Ta5CN4 in P-6m2, #187; r2SCAN; cell volume per atom: 10.9 A^3/atom
Ga4AgP3Se2 in I-4m2, #119; r2SCAN+rVV10; cell volume per atom: 21.8 A^3/atom
BiCa in P63/mmc, #194; r2SCAN; cell volume per atom: 34.3 A^3/atom
AuTlSe in Pmma, #51; optB86b-vdW; cell volume per atom: 27.7 A^3/atom
ZnZrN2 in Pna21; r2SCAN; cell volume per atom: 13.6 A^3/atom
RuHgCu2Se4 in P21, #4; r2SCAN+rVV10; cell volume per atom: 19.4 A^3/atom
BaMg3Cd2Bi4 in P-3m1; r2SCAN; cell volume per atom: 31.2 A^3/atom
Ga5Ge2 in Aem2, #39, non-spin-polarized; r2SCAN; cell volume per atom: 23.9 A^3/atom
Fe4Mn in Fmmm, #69; r2SCAN; cell volume per atom: 12.1 A^3/atom
Sc2Zn2S5 in Cm, #8; r2SCAN+rVV10; cell volume per atom: 20.3 A^3/atom
Fe2CuAuP2 in Pm; r2SCAN+rVV10; cell volume per atom: 12.8 A^3/atom
Pt2Fe5Mn in P-4m2, #115; r2SCAN; cell volume per atom: 13.3 A^3/atom